Relaxed structures from a DFT study of S on As's site next to interstitial H in GaAs (F-43m)

They can include metastable forms and reference structures, such as a clean host or a free molecule. Learned potentials proposed many of the starting structures, and made any amorphous part.

A periodic cell (As127Ga128HS), relaxed in DD-r2SCAN (8.6% exact exchange):
257
Lattice="-11.3152 11.3152 11.3152 11.3152 -11.3152 11.3152 11.3152 11.3152 -11.3152" pbc="T T T"
Ga 8.505 11.33 -8.481
As 7.076 7.073 -7.075
As 9.903 9.899 -7.071
As 7.076 12.734 -7.075
Ga 5.66 5.66 -5.661
Ga 11.313 5.656 -5.656
Ga 8.486 8.486 -5.656
Ga 14.142 8.481 -5.655
Ga 5.66 11.317 -5.659
Ga 11.313 11.313 -5.655
Ga 5.652 16.975 -5.653
As 4.249 7.073 -4.251
As 7.057 4.244 -4.229
As 12.728 4.242 -4.243
As 9.899 7.071 -4.241
As 15.556 7.07 -4.245
As 7.072 9.901 -4.243
As 4.249 12.733 -4.245
As 4.239 18.389 -4.238
Ga 5.642 2.824 -2.809
Ga 11.315 2.829 -2.826
Ga 2.843 5.647 -2.843
Ga 8.484 5.656 -2.827
Ga 14.144 5.656 -2.83
Ga 5.656 8.486 -2.828
Ga 11.314 8.486 -2.828
Ga 8.486 11.314 -2.828
Ga 5.667 14.146 -2.837
Ga 2.828 16.972 -2.826
As 1.497 7.113 -1.454
As 1.415 1.435 -1.382
As 7.072 1.413 -1.411
As 4.222 4.242 -1.382
As 9.901 4.244 -1.413
As 15.555 4.238 -1.416
As 7.07 7.071 -1.413
As 12.731 7.074 -1.416
As 4.249 9.909 -1.415
As 9.899 9.899 -1.413
As 1.419 12.732 -1.416
As 7.076 12.733 -1.415
As 4.249 15.558 -1.419
As 1.413 18.386 -1.413
Ga 8.49 2.828 0.001
Ga 14.143 2.825 -0.003
Ga 19.786 2.813 0.011
Ga 5.662 5.655 0.003
Ga 11.317 5.661 -0.003
Ga 16.961 5.664 -0.006
Ga 2.843 8.501 0.011
Ga 8.484 8.485 0.002
Ga 5.66 11.32 -0.002
Ga 11.313 11.314 0.002
Ga 2.831 14.145 -0.003
Ga 2.829 19.797 0.001
Ga 0.001 22.625 0.003
Ga 2.826 2.831 0.063
As 1.416 -1.418 1.417
As 7.07 -1.414 1.416
As 12.73 -1.414 1.414
As 18.4 -1.401 1.414
As -1.384 1.435 1.416
As 4.251 1.406 1.436
As 9.903 1.415 1.414
As 15.558 1.414 1.413
As 7.075 4.241 1.417
As 12.731 4.248 1.41
As 18.381 4.247 1.412
As 4.221 7.041 1.416
As 9.901 7.071 1.414
As 1.41 9.907 1.412
As 7.057 9.887 1.414
As -1.418 12.732 1.42
As 4.243 12.729 1.413
As 9.895 12.723 1.415
As 1.409 15.556 1.41
As -1.415 18.386 1.414
As 4.242 18.384 1.414
S 1.47 4.187 1.471
As -1.456 7.113 1.498
Ga 11.316 -2.828 2.83
Ga 16.982 -2.82 2.827
Ga 2.837 -0.018 2.838
Ga 8.491 -0.002 2.828
Ga 14.145 0.001 2.828
Ga 0.062 2.831 2.827
Ga 5.675 2.82 2.838
Ga 11.317 2.836 2.822
Ga 16.971 2.832 2.826
Ga -2.844 5.647 2.845
Ga 2.826 5.595 2.827
Ga 8.49 5.657 2.83
Ga 14.143 5.662 2.833
Ga 0.01 8.501 2.845
Ga 5.642 8.467 2.834
Ga 11.315 8.485 2.829
Ga 2.825 11.316 2.826
Ga 8.477 11.305 2.827
Ga -0.005 14.144 2.833
Ga 5.655 14.142 2.828
Ga -2.828 16.972 2.829
Ga 2.821 16.97 2.822
Ga 0 19.797 2.83
As 12.734 -4.241 4.241
As 9.902 -1.412 4.242
As 15.564 -1.412 4.24
As 12.731 1.425 4.233
As -1.384 4.242 4.223
As 9.903 4.245 4.243
As 15.558 4.245 4.244
As 1.415 7.04 4.223
As 7.072 7.069 4.245
As 4.238 9.896 4.24
As 9.899 9.896 4.241
As 1.412 12.729 4.244
As 7.069 12.723 4.24
As 4.232 15.556 4.233
As 1.412 18.384 4.243
As 4.25 -1.424 4.251
As 1.435 1.406 4.252
As 7.081 1.407 4.251
As 4.251 4.222 4.252
As -4.252 7.073 4.251
As 12.729 7.077 4.25
As -1.416 9.909 4.251
As -4.246 12.733 4.25
As -1.42 15.558 4.25
Ga 11.319 0.014 5.644
Ga -2.81 2.824 5.644
Ga 2.833 8.467 5.644
Ga 5.643 16.968 5.644
Ga 8.491 -2.834 5.655
Ga 14.144 -2.82 5.656
Ga 5.665 -0.009 5.667
Ga 2.837 2.82 5.676
Ga 8.491 2.83 5.66
Ga 14.145 2.83 5.657
Ga 0.001 5.655 5.664
Ga 5.659 5.659 5.66
Ga 11.316 5.659 5.66
Ga -2.83 8.486 5.657
Ga 8.486 8.486 5.659
Ga -5.661 11.317 5.662
Ga -0.004 11.319 5.662
Ga 5.655 11.311 5.656
Ga 11.312 11.311 5.654
Ga -2.838 14.146 5.669
Ga 2.827 14.142 5.657
Ga 8.477 14.143 5.656
As 12.731 -1.391 7.049
As 7.048 15.556 7.049
As 12.725 -7.069 7.067
As 9.902 -4.245 7.061
As 1.414 -1.414 7.072
As 7.078 -1.421 7.079
As -1.412 1.413 7.074
As 4.25 1.407 7.082
As 9.902 1.416 7.07
As -4.23 4.244 7.059
As 1.416 4.241 7.076
As 7.07 4.243 7.072
As 12.73 4.244 7.072
As -1.415 7.071 7.072
As 4.243 7.069 7.074
As 9.901 7.073 7.074
As -4.244 9.901 7.073
As 1.413 9.887 7.059
As 7.071 9.9 7.072
As -7.077 12.733 7.077
As -1.417 12.733 7.077
As 4.238 12.723 7.07
As 9.899 12.723 7.064
Ga 8.476 -5.672 8.477
Ga 5.654 -2.834 8.492
Ga 11.328 -2.819 8.477
Ga 2.827 -0.002 8.492
Ga 8.491 0.003 8.492
Ga 14.144 0.002 8.478
Ga 0 2.828 8.491
Ga 5.659 2.83 8.492
Ga 11.316 2.828 8.486
Ga -2.828 5.656 8.485
Ga 2.829 5.657 8.491
Ga 8.485 5.658 8.487
Ga -5.657 8.486 8.487
Ga 0 8.485 8.485
Ga 5.658 8.486 8.487
Ga 11.316 8.488 8.489
Ga -8.482 11.33 8.506
Ga -2.829 11.314 8.487
Ga 2.826 11.305 8.478
Ga 8.486 11.316 8.487
Ga 5.655 14.143 8.478
As 9.859 -7.155 9.861
As 7.059 -4.246 9.904
H 9.878 -4.222 9.88
As 4.241 -1.412 9.903
As 9.902 -1.403 9.904
As 1.412 1.415 9.904
As 7.069 1.416 9.903
As -1.415 4.244 9.902
As 4.242 4.245 9.904
As 9.898 4.241 9.899
As -4.243 7.071 9.9
As 1.413 7.071 9.902
As 7.073 7.073 9.902
As -7.072 9.899 9.905
As -1.415 9.899 9.9
As 4.239 9.896 9.9
As 9.901 9.902 9.902
As 1.414 12.723 9.896
As 7.063 12.723 9.901
Ga 10.803 -5.146 10.804
Ga 2.829 -2.828 11.317
Ga 8.476 -2.819 11.33
Ga 5.643 0.014 11.32
Ga 11.308 0.011 11.309
Ga -2.828 2.829 11.317
Ga 2.821 2.836 11.318
Ga 8.484 2.828 11.317
Ga -5.657 5.656 11.314
Ga -0.004 5.661 11.318
Ga 5.658 5.659 11.317
Ga 11.311 5.655 11.313
Ga -2.83 8.486 11.315
Ga 2.828 8.485 11.317
Ga 8.487 8.488 11.317
Ga -5.657 11.313 11.314
Ga 0.001 11.314 11.314
Ga 5.652 11.311 11.313
As 4.24 -4.241 12.735
As 1.413 -1.414 12.731
As 7.048 -1.391 12.732
As 4.232 1.425 12.733
As -4.244 4.242 12.73
As 1.409 4.248 12.733
As 7.071 4.244 12.731
As -1.417 7.074 12.732
As 4.249 7.077 12.731
Ga 5.655 -2.82 14.145
Ga 2.827 0.001 14.146
Ga 8.477 0.002 14.145
Ga -0.005 2.825 14.144
Ga 5.655 2.83 14.146
Ga -2.831 5.656 14.145
Ga 2.831 5.662 14.144
Ga -5.656 8.481 14.143
As 4.238 -1.412 15.565
As 1.412 1.414 15.559
As -1.418 4.238 15.556
As 4.243 4.245 15.559
As -4.246 7.07 15.557
Ga 2.826 -2.82 16.984
Ga 2.825 2.832 16.973
Ga -0.008 5.664 16.962
As 1.413 -1.401 18.402
Ga 0.01 2.813 19.788

A periodic cell (As127Ga128HS, charge +2), relaxed in r2SCAN:
257
Lattice="-11.3358 11.3358 11.3358 11.3358 -11.3358 11.3358 11.3358 11.3358 -11.3358" pbc="T T T"
Ga 11.334 11.334 -11.331
As 9.918 12.751 -9.918
As 7.087 7.086 -7.085
As 12.751 7.085 -7.087
As 9.918 9.917 -7.09
Ga 5.68 5.677 -5.658
Ga 11.338 5.668 -5.668
Ga 16.982 5.673 -5.663
Ga 8.505 8.503 -5.67
Ga 14.166 8.501 -5.674
Ga 5.67 11.34 -5.669
Ga 11.336 11.332 -5.681
As 12.751 4.249 -4.251
As 9.917 7.085 -4.251
As 7.083 9.917 -4.254
As 12.749 9.918 -4.257
As 9.917 12.751 -4.266
As 7.082 15.585 -4.257
As 4.25 18.419 -4.251
As 7.087 4.25 -4.25
As 18.378 4.268 -4.207
As 4.254 7.087 -4.248
As 15.577 7.09 -4.246
As 4.258 12.753 -4.244
Ga 8.503 11.338 -2.857
Ga 5.664 2.838 -2.837
Ga 16.976 2.825 -2.804
Ga 2.846 5.675 -2.823
Ga 8.505 5.665 -2.833
Ga 14.166 5.662 -2.835
Ga 5.671 8.505 -2.83
Ga 11.347 8.492 -2.843
Ga 2.834 11.341 -2.832
Ga 5.67 14.181 -2.832
As 1.417 1.417 -1.411
As 18.416 1.414 -1.41
As 9.918 4.246 -1.419
As 4.253 4.251 -1.413
As 15.571 4.252 -1.403
As 1.419 7.087 -1.413
As 7.083 7.081 -1.418
As 12.749 7.078 -1.418
As 4.249 9.919 -1.417
As 9.897 9.907 -1.429
As 7.092 12.734 -1.409
As 1.415 12.754 -1.417
As 4.248 15.585 -1.416
As 1.416 18.419 -1.417
Ga 11.386 11.262 -0.073
Ga 5.664 0.006 -0.005
Ga 11.334 0.004 -0.002
Ga 17 -0.005 0.006
Ga 2.835 2.838 0.005
Ga 8.499 2.832 -0.003
Ga 14.161 2.829 0.008
Ga 19.834 2.831 0.007
Ga 0.004 5.671 0.006
Ga 5.67 5.667 0.005
Ga 11.336 5.655 -0.003
Ga 17 5.666 0.003
Ga 2.834 8.504 0.006
Ga 8.503 8.479 0.003
Ga 14.176 8.49 -0.017
Ga 0.001 11.343 0.008
Ga 5.648 11.339 0.004
Ga 2.824 14.174 -0.002
Ga 2.833 19.836 -0.005
As 7.08 -1.41 1.415
As 12.753 -1.411 1.417
As 4.249 1.418 1.416
As 9.918 1.418 1.416
As 15.585 1.416 1.418
As 7.084 4.247 1.417
As 12.749 4.247 1.421
As 1.42 4.255 1.419
As -1.416 7.085 1.419
As 4.258 7.092 1.417
As 9.917 7.07 1.416
As 15.582 7.085 1.42
As 1.415 9.919 1.418
As 7.092 9.926 1.399
As 12.754 9.908 1.426
S 9.935 12.707 1.371
As -1.417 12.757 1.422
As 4.24 12.754 1.418
As 1.413 15.588 1.417
As 7.088 15.576 1.433
As -1.417 18.42 1.417
Ga 5.64 -2.805 2.825
Ga 11.335 -2.813 2.838
Ga 17 -2.837 2.839
Ga 2.826 0.007 2.829
Ga 8.498 0.006 2.831
Ga 14.17 0.004 2.838
Ga 19.835 -0.003 2.833
Ga -0.001 2.837 2.831
Ga 5.666 2.832 2.833
Ga 11.334 2.831 2.837
Ga 17.002 2.833 2.832
Ga -2.833 5.666 2.831
Ga 2.837 5.672 2.836
Ga 8.499 5.656 2.838
Ga 14.17 5.66 2.832
Ga -0.001 8.502 2.836
Ga 5.67 8.503 2.845
Ga 11.34 8.469 2.827
Ga -2.828 11.334 2.836
Ga 2.824 11.334 2.838
Ga -0.002 14.173 2.837
Ga 5.64 14.171 2.835
Ga -2.829 17.005 2.837
Ga 2.827 17.006 2.829
Ga 0 19.836 2.83
Ga 8.472 11.286 2.878
As 12.757 -4.238 4.247
As 1.413 1.421 4.247
As 18.42 1.416 4.247
As -1.417 4.252 4.247
As 4.251 4.25 4.249
As 7.082 7.078 4.249
As 4.248 9.919 4.25
As 9.932 9.901 4.243
As 7.088 12.768 4.24
As 7.042 -4.207 4.268
As 4.236 -1.403 4.253
As 9.917 -1.407 4.253
As 15.588 -1.414 4.251
As 7.082 1.418 4.252
As 12.756 1.419 4.255
As 9.919 4.247 4.252
As 15.587 4.249 4.251
As -4.246 7.078 4.252
As 1.418 7.086 4.25
As 12.755 7.076 4.254
As -1.416 9.916 4.254
As -4.244 12.751 4.253
As 1.413 12.752 4.252
As -1.416 15.59 4.254
As 4.242 15.589 4.254
Ga 11.389 -5.587 5.749
Ga 8.499 -2.81 5.673
Ga 14.181 -2.823 5.676
Ga 5.664 0.003 5.667
Ga 11.339 0.006 5.671
Ga -2.837 2.837 5.656
Ga 2.834 2.832 5.661
Ga 8.503 2.83 5.666
Ga 14.173 2.836 5.672
Ga -0.003 5.67 5.662
Ga 5.663 5.662 5.67
Ga 11.333 5.661 5.67
Ga 16.998 5.669 5.663
Ga -2.836 8.501 5.668
Ga 2.83 8.499 5.67
Ga 8.484 8.49 5.674
Ga 14.167 8.495 5.669
Ga -5.66 11.34 5.669
Ga -0.003 11.335 5.669
Ga 5.665 11.32 5.671
Ga 11.305 11.305 5.693
Ga -2.829 14.172 5.67
Ga 2.827 14.165 5.67
Ga 8.422 14.135 5.766
As 12.757 -7.089 7.098
As 9.904 -4.218 7.118
As 7.079 -1.408 7.091
As 12.754 -1.414 7.087
As 4.247 1.419 7.085
As 9.92 1.418 7.085
As 12.753 4.25 7.086
As 1.419 4.254 7.077
As 7.09 4.252 7.078
As -1.417 7.081 7.086
As 4.25 7.085 7.084
As 9.919 7.086 7.082
As -4.251 9.919 7.086
As 1.416 9.918 7.084
As 7.084 9.916 7.089
As 12.753 9.915 7.09
As -1.417 12.752 7.084
As 4.254 12.751 7.081
Ga 11.335 -8.498 8.523
Ga 8.499 -5.663 8.526
Ga 5.67 -2.837 8.499
Ga 11.344 -2.811 8.526
Ga 2.84 -0.017 8.49
Ga 8.507 0.004 8.503
Ga 0.004 2.827 8.469
Ga 5.683 2.828 8.488
Ga 11.335 2.835 8.502
Ga -2.852 5.673 8.49
Ga 2.831 5.669 8.496
Ga 8.5 5.667 8.501
Ga 14.166 5.67 8.5
Ga -5.674 8.507 8.497
Ga -0.006 8.507 8.498
Ga 5.662 8.497 8.507
Ga 11.33 8.498 8.507
Ga -8.506 11.34 8.506
Ga -2.836 11.34 8.499
Ga 2.833 11.331 8.501
Ga 8.493 11.325 8.519
Ga 0 14.166 8.501
As 9.917 -7.083 9.929
As 7.079 -4.245 9.929
As 4.254 -1.418 9.918
As 9.917 -1.406 9.93
As 1.419 1.426 9.909
As 7.091 1.419 9.917
As -1.404 4.243 9.902
As 4.274 4.261 9.896
As 9.919 4.253 9.916
As -4.252 7.088 9.917
As 1.418 7.09 9.916
As 7.085 7.086 9.919
As -7.087 9.92 9.917
As -1.417 9.925 9.916
As 4.249 9.917 9.921
As 9.918 9.916 9.925
As -4.256 12.754 9.913
As 1.418 12.751 9.916
Ga 8.507 -2.833 11.34
Ga 5.686 -0.01 11.326
Ga 2.895 2.817 11.289
Ga 8.507 2.835 11.334
Ga -2.864 2.878 11.286
Ga -5.671 5.67 11.321
Ga -0.031 5.692 11.305
Ga 5.675 5.669 11.34
Ga 11.333 5.669 11.335
Ga -2.843 8.518 11.325
Ga 2.83 8.506 11.34
Ga 8.499 8.499 11.341
As 4.27 1.411 12.747
As 1.454 4.27 12.676
As 7.082 -7.084 12.754
As 7.091 -1.419 12.755
As 7.092 4.253 12.752
As -7.082 7.081 12.751
As -1.416 7.103 12.75
As 4.241 7.077 12.752
As -9.917 9.916 12.752
As 7.08 9.913 12.755
Ga 0.317 2.525 13.861
Ga -2.913 5.766 14.135
Ga 5.683 -2.848 14.164
Ga 2.895 -0.048 14.153
Ga 5.689 2.83 14.166
Ga 2.85 5.666 14.199
H -0.802 3.55 14.886
As 4.274 -1.441 15.597
As 1.454 1.34 15.607
As 4.27 4.248 15.585
As -1.64 4.47 15.806
Ga 2.85 2.863 17.002
As -1.416 1.414 18.439
As 4.241 1.416 18.413

A periodic cell (As127Ga128HS), relaxed in r2SCAN:
257
Lattice="-11.3358 11.3358 11.3358 11.3358 -11.3358 11.3358 11.3358 11.3358 -11.3358" pbc="T T T"
Ga 8.521 11.35 -8.496
As 7.089 7.086 -7.087
As 9.921 9.917 -7.083
As 7.088 12.757 -7.088
Ga 5.671 5.671 -5.672
Ga 11.334 5.666 -5.666
Ga 8.501 8.501 -5.666
Ga 14.167 8.496 -5.665
Ga 5.671 11.338 -5.669
Ga 11.333 11.334 -5.666
Ga 5.663 17.007 -5.664
As 12.752 4.25 -4.251
As 4.257 7.086 -4.259
As 15.584 7.083 -4.253
As 7.085 9.919 -4.251
As 4.256 12.757 -4.253
As 7.07 4.252 -4.236
As 9.917 7.084 -4.249
As 4.247 18.422 -4.245
Ga 5.652 2.829 -2.814
Ga 11.336 2.834 -2.832
Ga 2.849 5.657 -2.848
Ga 8.5 5.666 -2.832
Ga 14.17 5.666 -2.835
Ga 5.666 8.502 -2.833
Ga 11.335 8.502 -2.834
Ga 8.501 11.334 -2.833
Ga 5.678 14.172 -2.842
Ga 2.833 17.003 -2.832
As 1.5 7.125 -1.457
As 1.417 1.438 -1.385
As 7.086 1.416 -1.413
As 4.229 4.25 -1.385
As 15.584 4.246 -1.419
As 9.919 4.252 -1.416
As 7.083 7.084 -1.416
As 12.754 7.087 -1.419
As 4.257 9.927 -1.417
As 9.917 9.917 -1.416
As 1.421 12.755 -1.419
As 7.089 12.756 -1.418
As 4.257 15.586 -1.421
As 1.415 18.42 -1.416
Ga 8.505 2.833 0.001
Ga 14.168 2.831 -0.004
Ga 19.823 2.818 0.011
Ga 5.673 5.666 0.003
Ga 11.337 5.671 -0.003
Ga 16.992 5.675 -0.006
Ga 2.849 8.516 0.011
Ga 8.499 8.5 0.002
Ga 5.671 11.34 -0.002
Ga 11.333 11.334 0.002
Ga 2.836 14.17 -0.004
Ga 2.834 19.834 0.001
Ga 0.001 22.666 0.003
Ga 2.83 2.837 0.064
As 1.419 -1.421 1.42
As 7.083 -1.416 1.418
As 12.753 -1.417 1.417
As 18.434 -1.403 1.417
As -1.386 1.438 1.419
As 4.259 1.408 1.439
As 9.921 1.417 1.416
As 15.587 1.417 1.416
As 7.088 4.248 1.42
As 12.755 4.256 1.413
As 18.414 4.254 1.414
As 4.229 7.053 1.418
As 9.919 7.084 1.416
As 1.413 9.925 1.414
As 7.07 9.905 1.417
As 9.913 12.746 1.418
As -1.42 12.755 1.423
As 4.25 12.752 1.416
As 1.411 15.584 1.413
As -1.417 18.42 1.417
As 4.25 18.418 1.416
S 1.47 4.197 1.471
As -1.458 7.125 1.501
Ga 11.337 -2.833 2.835
Ga 17.014 -2.825 2.832
Ga 2.842 -0.018 2.844
Ga 8.507 -0.002 2.833
Ga 14.171 0.001 2.833
Ga 0.063 2.837 2.832
Ga 5.685 2.825 2.844
Ga 11.338 2.841 2.827
Ga 17.002 2.837 2.831
Ga 2.83 5.604 2.832
Ga 8.505 5.667 2.835
Ga 14.168 5.672 2.838
Ga 5.652 8.482 2.84
Ga 11.336 8.5 2.834
Ga 2.83 11.336 2.831
Ga 8.492 11.325 2.832
Ga -0.005 14.17 2.838
Ga 5.666 14.168 2.833
Ga -2.833 17.003 2.834
Ga 2.826 17.001 2.827
Ga 0 19.834 2.835
Ga -2.849 5.657 2.85
Ga 0.01 8.516 2.85
As 12.757 -4.248 4.249
As 9.92 -1.415 4.25
As 15.592 -1.415 4.248
As 12.755 1.428 4.241
As -1.386 4.25 4.231
As 1.417 7.053 4.231
As 4.246 9.914 4.247
As 9.917 9.914 4.248
As 7.082 12.746 4.248
As 4.239 15.584 4.241
As 4.258 -1.427 4.259
As 1.437 1.408 4.26
As 7.094 1.409 4.259
As 4.259 4.23 4.26
As 9.921 4.252 4.251
As 15.586 4.253 4.252
As -4.26 7.086 4.258
As 7.085 7.082 4.252
As 12.752 7.09 4.258
As -1.419 9.927 4.258
As -4.254 12.757 4.258
As 1.414 12.752 4.252
As -1.423 15.586 4.258
As 1.415 18.418 4.251
Ga 8.506 -2.839 5.665
Ga 14.17 -2.825 5.666
Ga 5.676 -0.009 5.677
Ga 11.339 0.014 5.654
Ga -2.815 2.829 5.654
Ga 2.842 2.825 5.686
Ga 8.507 2.835 5.671
Ga 14.171 2.835 5.667
Ga 0.001 5.666 5.674
Ga 5.669 5.669 5.67
Ga 11.336 5.669 5.67
Ga -2.835 8.502 5.667
Ga 2.838 8.482 5.654
Ga 8.501 8.502 5.67
Ga -5.671 11.338 5.672
Ga -0.004 11.34 5.672
Ga 5.665 11.332 5.666
Ga 11.332 11.332 5.664
Ga -2.844 14.172 5.679
Ga 2.832 14.168 5.667
Ga 8.492 14.169 5.666
Ga 5.653 16.999 5.654
As 12.748 -7.081 7.08
As 9.92 -4.253 7.074
As 1.417 -1.416 7.085
As 7.091 -1.424 7.092
As 12.754 -1.394 7.062
As -1.415 1.416 7.087
As 4.258 1.409 7.095
As 9.92 1.419 7.083
As 1.419 4.248 7.089
As -4.238 4.252 7.071
As 7.083 4.25 7.084
As 12.753 4.251 7.085
As -1.417 7.084 7.085
As 4.251 7.082 7.087
As 9.919 7.086 7.087
As -4.252 9.919 7.086
As 1.415 9.905 7.071
As 7.084 9.918 7.085
As 4.246 12.747 7.083
As 9.917 12.746 7.077
As -7.09 12.757 7.09
As -1.419 12.756 7.09
As 7.061 15.585 7.062
Ga 8.491 -5.683 8.493
Ga 5.664 -2.839 8.507
Ga 11.35 -2.824 8.493
Ga 2.832 -0.002 8.508
Ga 8.506 0.003 8.507
Ga 14.17 0.002 8.493
Ga 0 2.833 8.507
Ga 5.669 2.835 8.508
Ga 11.337 2.833 8.501
Ga -2.833 5.667 8.501
Ga 2.834 5.667 8.506
Ga 8.501 5.668 8.502
Ga -5.667 8.501 8.503
Ga 0.001 8.5 8.501
Ga 5.669 8.502 8.503
Ga 11.336 8.503 8.504
Ga -2.834 11.334 8.503
Ga 2.831 11.325 8.494
Ga 8.501 11.337 8.502
Ga -8.498 11.35 8.522
Ga 5.665 14.169 8.493
As 9.878 -7.169 9.879
As 7.072 -4.253 9.922
H 9.897 -4.23 9.899
As 4.249 -1.415 9.921
As 9.92 -1.405 9.922
As 1.415 1.417 9.922
As 7.082 1.418 9.921
As 9.916 4.249 9.917
As -1.417 4.252 9.921
As 4.25 4.252 9.922
As -4.25 7.084 9.918
As 1.415 7.084 9.921
As 7.085 7.086 9.92
As -7.085 9.917 9.923
As -1.417 9.917 9.918
As 4.247 9.914 9.918
As 9.919 9.92 9.92
As 1.417 12.746 9.914
As 7.076 12.746 9.919
Ga 10.823 -5.156 10.824
Ga 2.834 -2.833 11.338
Ga 5.653 0.014 11.341
Ga 11.328 0.011 11.329
Ga -2.833 2.834 11.337
Ga 2.826 2.841 11.339
Ga 8.5 2.833 11.338
Ga -5.667 5.666 11.335
Ga -0.004 5.671 11.339
Ga 5.669 5.669 11.338
Ga 11.332 5.666 11.333
Ga -2.835 8.502 11.336
Ga 2.833 8.5 11.337
Ga 8.503 8.503 11.338
Ga -5.667 11.334 11.335
Ga 0.001 11.334 11.335
Ga 5.663 11.332 11.334
Ga 8.491 -2.824 11.351
As 4.248 -4.248 12.759
As 1.416 -1.417 12.754
As 7.061 -1.394 12.756
As 4.239 1.428 12.756
As -4.252 4.25 12.753
As 1.411 4.256 12.756
As 7.084 4.251 12.754
As -1.42 7.087 12.755
As 4.257 7.09 12.754
Ga 5.665 -2.825 14.171
Ga 2.832 0.001 14.172
Ga 8.492 0.002 14.171
Ga -0.005 2.831 14.17
Ga 5.666 2.835 14.172
Ga -2.836 5.666 14.171
Ga 2.837 5.672 14.17
Ga -5.666 8.496 14.169
As 4.246 -1.415 15.594
As 1.414 1.417 15.588
As -1.42 4.246 15.585
As 4.25 4.253 15.588
As -4.254 7.083 15.586
Ga 2.831 -2.825 17.015
Ga 2.83 2.837 17.004
Ga -0.008 5.675 16.994
As 1.415 -1.403 18.435
Ga 0.01 2.818 19.824
